Calculated properties

* Ca5Y3Se8 [R-3m]: r2SCAN+rVV10 compression modulus 65 GPa
* Na2CaMoF8 [Pmmm]: r2SCAN+U NN Mo–F separation 2.03 Å, NN Ca–F separation 2.26 Å, NN Na–F separation 2.26 Å
* Li15(NH)7(NH2) [Pc]: DFT (r2SCAN) N 2p PDOS per atom integrated over occupied states 4.7, centroid of the occupied N 2p PDOS (E_VBM = 0) -1.92 eV, H 1s PDOS per atom integrated over occupied states 0.4, centroid of the occupied H 1s PDOS (E_VBM = 0) -5.05 eV
* TmMoO4Br [P-1]: DFT (r2SCAN) (remark: 4f levels left out) energy above the convex hull 0.0 meV/atom, volumetric mass density 5.63 g/cm^3
* SrMg2Bi2 [C2/m]: r2SCAN+rVV10 energy above the convex hull 89 meV/atom, E_coh per atom 2.80 eV/atom, volumetric mass density 5.85 g/cm^3, ΔE_f with SOC -0.637 eV/atom
* CoRh5Ga4 [P4/mmm]: DFT (r2SCAN) compression modulus 211 GPa
* Pd8PtAl2 [C2/m]: DFT (r2SCAN) real permittivity ε′ at 633 nm -11, Im(ε) at 633 nm 23
* AlGeI [Cmcm]: r2SCAN+rVV10 shifted to the HSE06 gap refractive index n_a at 589 nm 3.32, refractive index n_b at 589 nm 2.92, real part of the refractive index for E ∥ c at 589 nm 3.06
* CaFeZr2N4 [Cmcm]: DFT (r2SCAN) net magnetization 0.0 μB per atom
* C10H14ClNO3 [P2_1]: hybrid DFT (HSE06) calculated electronic band gap 4.7 eV
* PtSnF6 [C2/m]: r2SCAN+rVV10 effective mass of holes at 18° to the bc-plane normal 6.2 m0, hole effective mass m_h* at 18° from [001] 20 m0, hole effective mass along the b axis 24 m0
* Sr4Pd3In [Pmm2]: DFT (r2SCAN) formation energy per atom -0.6 eV/atom
* MnAl2I2Br6 [C2/m]: r2SCAN+U+rVV10 average on-site plus induced spin moment μ_s per Mn 5 μ_B
* CaMgGa [Pnma]: DFT (r2SCAN) interband part of Im ε(ω) at a photon energy of 3 eV 9.4, interband part of Im ε(ω) at a photon energy of 5 eV 4.6
* FeSbSe [Pmn2_1]: DFT (r2SCAN) formation energy per atom -0.1 eV/atom
* Y4SnC2Bi [P-6m2]: DFT (r2SCAN) color coordinate L* 77, a* 2, CIELAB yellow-blue coordinate b* 8, chroma (C*_ab) 8
* GaGeSb [P-3m1]: r2SCAN+rVV10 plasma frequency 1.06 eV, RMS Fermi velocity 4.35 ×10⁵ m/s, ρ_0 × λ 210 ×10⁻¹⁶ Ω m², lowest free-carrier plasma energy 0.78 eV, maximum plasma frequency 1.18 eV, product of bulk resistivity and mean free path (ρ_0λ) along the optimal axis 182 ×10⁻¹⁶ Ω m²
* BaIr2Zn2B [P4/mmm]: DFT (r2SCAN) real permittivity ε′ at 633 nm 6.8, Im(ε) at 633 nm 13
* Zn2GaV3O8 [R-3]: r2SCAN+U Néel point 45 K, mean-field transition temperature T_MF 76 K, Curie-Weiss temperature θ_CW 46 K, magnon bandwidth 31 meV, speed of the fastest magnons 2.8 km s⁻¹, lowest magnon propagation speed 1.9 km s⁻¹
* CaRh2Zn4 [P42/mnm]: DFT (r2SCAN) intensity reflection coefficient at 450 nm 53 %, intensity reflection coefficient at 550 nm 59 %, intensity reflection coefficient at 633 nm 61 %, intensity reflection coefficient at 650 nm 61 %
* BaPd2InSi [P4/nmm]: DFT (r2SCAN) compression modulus 81 GPa
* Mg2Pt4AlSi3 [P-4m2]: DFT (r2SCAN) hyperbolic spectral bandwidth Δ(ħω) 0.00 eV, mean imaginary part of the interband dielectric function from 800 to 2500 nm 39
* ZnSnO3 (zinc metastannate) [Pnma]: r2SCAN + SOC energy separation of the spin-split valence bands 0.00 meV, valence-band spin-splitting coefficient α 0.00 eV Å, conduction-electron spin splitting 0.00 meV, SOC-induced spin-splitting parameter α (conduction band) 0.00 eV Å
* CaIrAuGa2 [P4/nmm]: DFT (r2SCAN) EFG V_zz (Ca) 1.36 ×10²¹ V/m², η_Q(Ca) 0.00, absolute value of eQV_zz/h at the calcium nucleus 1.34 MHz, frequency of the uppermost Ca NQR line 0.288 MHz